DFT results

| Compound | Space group | Method | Result |
|---|---|---|---|
| GeO2 (germanium oxide) | C2221 | DFT (r2SCAN) | energy separation ΔE to the next valence band 0.06 eV |
| YCuMo2O8 | P1 | DFT (r2SCAN) | Mo–O nearest-neighbor distance 1.75 Å; Cu–O nearest-neighbor distance 1.83 Å; Y–O nearest-neighbor distance 2.26 Å |
| VNi9Zn2 | P4/mmm | DFT (r2SCAN) | perceptual lightness L* 87; color coordinate a* 0.00; colour coordinate b* 2; CIELAB chroma 3 |
| C16H12BrMnN2O3S | P-1 | r²SCAN+rVV10 shifted to the HSE06 gap | long-wavelength refractive index 1.90; high-frequency dielectric constant ε_∞ 3.63; refractive index n (λ = 589 nm) 2.01; optical anisotropy Δn in the long-wavelength limit 0.247; birefringence at 589 nm 0.335; photon energy at which the direct absorption coefficient reaches 1 μm⁻¹ 2.44 eV |
| Mn2CoSi | I4/mmm | DFT (r2SCAN) | net magnetic moment μ 0.75 Bohr magnetons per atom |
| YInSeS | R3m | r²SCAN+rVV10 | shear modulus of elasticity 18.6 GPa; Young's modulus E 47.6 GPa; Poisson ratio 0.28; D_calc 4.82 g/cc; B 35.3 GPa; universal elastic anisotropy (A_U) 0.49 |
| Mg4GaSn | C2/m | DFT (r2SCAN) | wavelength of the dip in reflectivity 690 nm; reflectance at the dip 69 % |
| Ag2TaNbO6 | P21212 | DFT (r2SCAN) | hull distance 10 meV per atom; cohesive energy E_c 5.87 eV per atom; D_calc 7.99 g/cc; E_form (SOC) -2.150 eV per atom |